Computed values

Q: What does transition-state theory with Eckart tunneling on PBE0-D3(BJ)//ωB97X-D3(BJ) give for NiCl2(g) + HN(CH3)2(g) → Ni(N(CH3)2)Cl(g) + HCl(g) (remark: the same calculation in ωB97M-V missed its lab check on rates; the pair may be trapped as a complex)?
A: The log10 of the rate constant in cm³ molecule⁻¹ s⁻¹ (100 °C, high-pressure limit) is -19.0, the log10 of the rate constant in cm³ molecule⁻¹ s⁻¹ (200 °C, high-pressure limit) is -17.7, the log10 of the rate constant in cm³ molecule⁻¹ s⁻¹ (300 °C, high-pressure limit) is -16.9 and the log10 of the rate constant in cm³ molecule⁻¹ s⁻¹ (400 °C, high-pressure limit) is -16.2.

Task: estimate the HISS result for a regular Si-Si bond with added F near the interface of SiO2 on relaxed Si0.25Ge0.75(001) (0.7 Å into the Si0.25Ge0.75 from interface 2) (remark: one site in one model; a metastable level in HSE06; the same calculation in HSE06 missed its lab check).
Answer: transition level above valence band of Si0.25Ge0.75 (+1/0) 0.60 eV

Q: What does LDA on r2SCAN+rVV10 geometries give for a freestanding (0001)-oriented film of wurtzite AlN (P63mc, 7 cation layers thick) (2×2 cell, with 3 × (OH⁻ added on the positive face and H⁺ added on the negative face), doped with 1 In for Al per 33 Å² cell, dopants in the outermost cation layer at the polarization's negative face) (remark: not checked against measurements)?
A: The solution energy (taking up wurtzite InN and giving off wurtzite AlN) is 0.496 eV per In.

Q: What does DD-RSH-CAM + a hydrogenic model with r2SCAN's band mass give for Ag incorporated on the Sb sublattice in rhombohedral Sb2Te3 (remark: an unsure finite-size correction; spin-orbit coupling matters here, and is left out; less sure for a partly filled d or f shell; this method missed its lab check)?
A: The transition level above valence band (0/-1) is 0.00 eV, the transition level below conduction band (0/-1) is 0.28 eV, the transition level above valence band (-1/-2) is 0.00 eV and the transition level below conduction band (-1/-2) is 0.28 eV.